First-principles data

- GaN in #186, fluorine on the nitrogen sublattice at a threading edge dislocation with b = 1/3⟨11-20⟩, Burgers vector 1/3⟨11-20⟩, line along [0001], glide plane (1-100), core structure: 8 ring, one defect per 10.4 Å of line: DFT (r2SCAN) nearest-neighbor distance of F in bulk, q = +2 2.21 Å, q_Löwdin(F), bulk, defect charge +2 -0.41 e
- SiC in #216, F_C at the C core of the Lomer edge dislocation, Burgers vector 1/2⟨110⟩, line along ⟨110⟩, glide plane (001), core structure: 5/7 ring, one defect per 12.3 Å of line: DFT (r2SCAN) (remark: an electronic state is unsure; the crystal between the cell's cores is strongly sheared) shortest interatomic distance to F at the core in charge state +1 1.63 Å, Löwdin atomic charge of F at the dislocation core (defect charge state +1) -0.47 e, distance of the lowest-energy site from the dislocation core centre, charge state +1 3.1 Å, Voronoi excess volume, before segregation, of its most favourable core site at charge +1 5.2 %